PBE+D3 run on rhombohedral zinc germanium nitride in R3m, no. 160 finished: G_VRH = 71.79 GPa, aggregate Young's modulus Y (VRH) = 184.8 GPa, elastic stiffness constant C11 = 256.5 GPa, elastic stiffness constant C12 = 104.6 GPa, elastic stiffness constant C13 = 73.39 GPa, elastic stiffness constant C33 = 287.8 GPa